According to r²SCAN, W2MoCoB3 (Cmcm) has a real dielectric function ε1(633 nm) of 0.85 and an absorptive part ε2 of the complex permittivity for 633 nm light of 29.